Computed values

| Compound | Space group | Case | Functional | Remark | Result |
|---|---|---|---|---|---|
| otherwise H-covered Si(001)-2×1 | - | band of the Ge-O stretch of OH bonded to Ge (one mode per cell) at the reacting site after the step H2O(g) → OH* + H* (at the two atoms of one dimer (bare Ge and bare Ge)), 2.4 nm² cell | rev-vdW-DF2 | not checked against measurements; the product may have lower forms | I$_{IR}$ per cell (E ⊥ surface) 24 km/mol |
| H-transfer step from adsorbed CH$_{3}$CH(CH$_{3}$)NC(CH$_{3}$)NC(CH$_{3}$)CH$_{3}$ to the Cu(111) surface, CH$_{3}$CH(CH$_{3}$)NC(CH$_{3}$)NC(CH$_{3}$)CH$_{3}$* → CH$_{3}$CH(CH$_{3}$)NC(CH$_{3}$)NC(CH$_{2}$)CH$_{3}$* + H* | - | - | RPBE//rev-vdW-DF2 | - | transition-state energy referenced to the vapor-phase reactant 1.58 eV |
| gas-phase reaction e + HSO$_{2}$ → SO$_{2}$ + H⁺ + 2e | - | - | CCSD(T)//ωB97X-D3(BJ) | not checked against measurements | thermochemical reaction threshold ΔE(0 K) 14.29 eV |
| AlCo | Pm$\bar{3}$m | unsupported (100) film with a thickness of 1.84 nm, made, atomic layers: 13, termination: Al on both faces | DFT (PBEsol) | this method missed its lab check on elements' work functions | work function 3.75 eV |
| XeF$_{2}$ on clean monoclinic ZrO$_{2}$($\bar{1}$11) | - | non-dissociative adsorption, θ = 0.75 nm⁻² | HSE06-D3//r²SCAN+rVV10 | not checked against measurements; at best metastable, as a reacted form is lower in r2SCAN+rVV10 | adsorption energy (negative if bound) -0.88 eV |
| bare CoSi2(111), ending in a Si-Co-Si trilayer | - | Cl atom (in C2H6ClSi; bonded to Si) of reacted SiMe2Cl2 (split into C2H6ClSi (on Co) and Cl (on Co and Si)), coverage 0.91 per nm² | r²SCAN on r²SCAN+rVV10 geometries | other products may be lower | ground-state QTAIM charge of Cl -0.77 e; QTAIM charge of Cl in the presence of the core hole, including the hole's charge -0.05 e; adsorbate Bader electron gain in the core-hole state (overstates charge transfer) 0.51 |
| TiSi$_{2}$ | Cmcm | unsupported (001) film with a thickness of 0.53 nm, made, number of atomic layers: 3, T: 300 K, transport axis: [1$\bar{1}$0] | DFT (r2SCAN) | not checked against measurements | ballistic electrical conductance per unit transverse length 4.46 G₀/nm; ballistic electrical conductance divided by cross-section area 0.647 ×10¹⁵ S/m²; Sharvin conductance per unit area relative to the bulk value 2.72; relative conductivity σ/σ$_{bulk}$ (constant-τ approximation, same τ for both) 4.61 |
| AlH2Cp adsorbed on Al-terminated θ-CuAl2(001) | - | - | r²SCAN+rVV10//rev-vdW-DF2 | the same calculation in rev-vdW-DF2 missed its lab check on binding energies | Gibbs free energy change on adsorption (harmonic) at 200 °C and 10 Pa -0.68 eV; Gibbs free energy change on adsorption (harmonic) at 300 °C and 10 Pa -0.41 eV; Gibbs free energy change on adsorption (harmonic) at 400 °C and 10 Pa -0.15 eV |
| amorphous In-Ga-Zn-O (In:Ga:Zn = 1:4:1) | - | O atom (bonded to 1 In, 2 Ga and 1 Zn; 3.27 Å from the defect) at an O vacancy (charge +2; the missing O was bonded to 1 In and 2 Ga; nearest metals Ga at 1.7 Å, Ga at 2.1 Å, In at 2.8 Å, Zn at 3.0 Å and Ga at 3.4 Å) | HSE06 on r²SCAN geometries | such values missed their lab check; a learned potential made the glass; the sign means little, as η is near 1 | ¹⁷O quadrupole coupling constant (C_Q) -2.45 MHz |
| PbCl⁻ → Cl⁻ + Pb (gas phase) | - | - | ωB97M-V//ωB97X-D3(BJ) | not checked against measurements; an atom's spin-orbit lowering may be too small | energy change on dissociation at 0 K 0.91 eV |
| GaAs | F-43m | P on As's site at the coherent twin boundary on (111), a rotation twin, charge 0 | r²SCAN (VASP) | - | relaxation volume at a bulk-like site far from the fault plane -5.0 Å³ |
| amorphous In-Ga-Zn-O (In:Ga:Zn = 2:1:1) | - | O atom (bonded to 2 In and 1 Ga; 3.05 Å from the defect) at interstitial H (charge +1; as a hydroxyl; nearest metals In at 2.7 Å, In at 2.7 Å, In at 2.8 Å, In at 3.2 Å and Ga at 3.4 Å) | HSE06 on r²SCAN geometries | such values missed their lab check; a learned potential made the glass | ¹⁷O quadrupole coupling constant (C_Q) 4.29 MHz |
| SF$_{6}$ on an amorphous InGaZnO$_{4}$ film surface with [OH] = 6.9 nm⁻² | - | non-dissociative adsorption, θ = 0.86 nm⁻² | r²SCAN+rVV10 | one small patch, and a learned potential made the glass; the surface is metastable, as it has a lower form | d$_{min}$(F_ads···Ga_surf), nonbonded 2.88 Å; largest change in d(S–F) from the free to the adsorbed molecule -0.012 Å |
| tetragonal GeO$_{2}$ | - | Cl$_\text{O}$ defect, 1E20 defects/cc, defect charge +1, free-carrier scattering off | r²SCAN + T-matrix and Boltzmann transport | this method missed its lab check on dopants that give free carriers; rough, as an atom is too loosely held to be harmonic | mean phonon-defect scattering rate at 1.5 THz (mass perturbation only) 0.011 ns⁻¹; mean phonon-defect scattering rate at 2 THz (mass perturbation only) 0.036 ns⁻¹; mean phonon-defect scattering rate at 3 THz (mass perturbation only) 0.19 ns⁻¹; mean phonon-defect scattering rate at 4 THz (mass perturbation only) 0.63 ns⁻¹; mean phonon-defect scattering rate at 6 THz (mass perturbation only) 13 ns⁻¹; mean phonon-defect scattering rate at 8 THz (mass perturbation only) 27 ns⁻¹ |
| gaseous Se(OH)(OMe) | - | name: hydroxo(methoxo)selenium | ωB97M-V//ωB97X-D3(BJ) | - | cation relaxation energy (E$_{relaxed}$ − E$_{neutral}$ geometry) -0.45 eV |
| restructured bare (001) surface of monoclinic HfO$_{2}$ following uptake of 2.8 HBr per nm² | - | surface area of 1.05 nm² per cell | r²SCAN+rVV10 | - | vacuum-level shift ΔE$_{vac}$ from the unmodified surface, with the slab-interior potential as reference 0.22 eV |
| the reaction EtCpH* → (EtCp)* + H* on Ru(0001) | - | EtCpH: 1-ethylcyclopentadiene | harmonic transition-state theory on rev-vdW-DF2 | this method missed its lab check on barriers | base-10 logarithm of the forward reaction rate constant in s⁻¹ at 200 °C 11.9; base-10 logarithm of the forward reaction rate constant in s⁻¹ at 300 °C 12.2; base-10 logarithm of the forward reaction rate constant in s⁻¹ at 400 °C 12.5; log10 of the reverse rate coefficient in s⁻¹ per surface site at 300 °C, for unit coverages of the reacting species 4.4; log10 of the reactive uptake coefficient per gas-surface collision at T = 300 °C 0.0 |
| amorphous In-Ga-Zn-O (In:Ga:Zn = 10:1:1) | - | Zn atom (bonded to 5 O; 2.66 Å from the defect) at an O vacancy holding two H (charge +2; as one H on metal and a hydroxyl; the missing O was bonded to 3 In and 1 Zn; nearest metals In at 1.9 Å, In at 2.3 Å, Zn at 2.6 Å, In at 2.8 Å and In at 3.4 Å) | DFT (r2SCAN) | such values missed their lab check; a learned potential made the glass | ⁶⁷Zn quadrupolar coupling constant C_Q -18.0 MHz; electric-field-gradient (EFG) asymmetry η 0.11 |
| orthorhombic antipolar ZrO$_{2}$ (space group No. 61, Pbca) containing yttrium on 18.8% of its cation sites and charge-balancing oxygen vacancies on 4.69% of its O sites | - | 0 GPa, Zr$_{26}$Y$_{6}$O$_{61}$ quasirandom supercell, single configuration | DFT (r2SCAN) | not checked against measurements; the polar phase is strongly distorted; a more distorted form of the stress-free polar phase is lower; the antipolar phase is strongly distorted; a more distorted form of the stress-free antipolar phase is lower | total energy relative to the ferroelectric orthorhombic phase (Pca21) -8.8 meV per formula unit |
| the gas-phase ion-pair formation e⁻ + FeBr → Fe⁺ + Br⁻ + e⁻ | - | - | PBE0-D3(BJ)//ωB97X-D3(BJ) | not checked against measurements; a ground state's spin is unsure | thermochemical reaction threshold ΔE(0 K) 7.50 eV |
| monoclinic (P21/c) HfO2 with Al on 6.25% of the cation sites and compensating vacancies on 1.56% of the O sites | - | clamped to the polar phase's (001) plane at +1% biaxial strain, in its own lowest orientation, one quasi-random Hf30Al2O63 cell | r²SCAN+rVV10 | not checked against measurements | shortest cell edge in the pseudocubic setting 5.048 Å; intermediate pseudocubic lattice constant 5.137 Å; longest pseudocubic lattice parameter 5.275 Å |
| Y$_{5}$S$_{7}$ | C2/m | r²SCAN geometry, b < c < a setting | r²SCAN with spin–orbit coupling | - | ρλ (constant λ, from direction-averaged σ) 64.1 ×10⁻¹⁶ Ω m² |
| gaseous BCl(PH3) | - | name: chloro(phosphine)boron | CCSD(T)//ωB97X-D3(BJ) | not checked against measurements; a ground state's spin is unsure; the neutral has a lower form | IE_v 9.26 eV; adiabatic ionization potential 7.14 eV; adiabatic electron affinity (AEA) for forming the rearranged anion 2.97 eV |
| bare TiN(100) surface | - | WF6 adsorbed on a full inhibitor layer of acetic acid (bound by AcOH → C2H3O2* + ½ H2; 5.6 per nm²), less one molecule per cell,, A = 1.78 nm² per cell | optB88-vdW//r²SCAN+rVV10 | not checked against measurements | adsorption energy of the intact molecule, negative when bound -2.28 eV |